r2SCAN+rVV10 predicts that tetragonal LiTcSn4 (I4/mcm) has a D_calc of 7.67 g/cc, an energy above the convex hull of competing phases of -4 meV atom⁻¹, an energy of cohesion of 3.83 eV atom⁻¹ and a N(EF) of 0.54 per eV per atom.
Experiment gives PdAl (rhombohedral, R-3) a density of 7.75 g/cm³ (298 K, X-ray density, X-ray diffraction). DFT (LDA) predicts that FeSi-type PdAl has a D_calc of 7.97 g/cc, an energy above the convex hull of competing phases of -99 meV atom⁻¹ and a N(EF) of 0.25 per eV per atom.
DFT-r2SCAN gives tetragonal ScCo2B2 (I4/mmm) a D_calc of 6.07 g/cc, an energy above the convex hull of competing phases of -12 meV atom⁻¹, an energy of cohesion of 5.73 eV atom⁻¹ and a N(EF) of 0.36 per eV per atom.
r2SCAN+rVV10 predicts that tetragonal Nb2Te (P4/nmm) has a D_calc of 8.03 g/cc, an energy above the convex hull of competing phases of 3 meV atom⁻¹, an energy of cohesion of 5.70 eV atom⁻¹ and a N(EF) of 0.74 per eV per atom.
DFT-r2SCAN gives tetragonal Pb8Te (I4/mmm) a D_calc of 10.54 g/cc, an energy above the convex hull of competing phases of 111 meV atom⁻¹, an energy of cohesion of 2.75 eV atom⁻¹ and a N(EF) of 0.60 per eV per atom.
DFT-r2SCAN gives Zr6ON2 (P42/mnm) a D_calc of 6.78 g/cc, an energy above the convex hull of competing phases of 9 meV atom⁻¹, an energy of cohesion of 6.75 eV atom⁻¹ and a N(EF) of 0.37 per eV per atom.
DFT-r2SCAN gives tetragonal Ir2HfIn (I4/mmm) a D_calc of 16.70 g/cc, an energy above the convex hull of competing phases of -12 meV atom⁻¹, an energy of cohesion of 6.51 eV atom⁻¹ and a N(EF) of 0.21 per eV per atom.
r2SCAN+rVV10 gives tetragonal SrSn3Te4 (P4/mmm) a D_calc of 5.96 g/cc, an energy above the convex hull of competing phases of 28 meV atom⁻¹ and an energy of cohesion of 3.49 eV atom⁻¹.